{"formula": "neutral Nb atom interacting with a neutral W atom in vacuum", "case": "lowest of the calculated electronic states", "xc": "scalar-relativistic r²SCAN", "energy gap between the two lowest electronic configurations found at 0.35 Å [eV]": 0.27, "energy gap between the two lowest electronic configurations found at 0.4 Å [eV]": 0.96, "energy gap between the two lowest electronic configurations found at 0.45 Å [eV]": 0.11, "energy gap between the two lowest electronic configurations found at 0.5 Å [eV]": 0.07, "energy gap between the two lowest electronic configurations found at 0.6 Å [eV]": 0.23, "energy gap between the two lowest electronic configurations found at 0.7 Å [eV]": 0.45}
{"formula": "free-standing (100) film of 6 cation layers cut from body-centred tetragonal (P42/mnm) GaN", "case": "hkl for a 5.5 × 5.5 × 3.2 Å cell, 2×1 in-plane cell, +2 HF per face per 35 Å²", "xc": "r²SCAN+rVV10", "remark": "not checked against measurements", "average cation Bader charge in cation layer 1 from the surface (averaged over both surfaces) [e]": 1.70, "average cation Bader charge in cation layer 2 from the surface (averaged over both surfaces) [e]": 1.63, "average cation Bader charge in cation layer 3 from the surface (averaged over both surfaces) [e]": 1.63}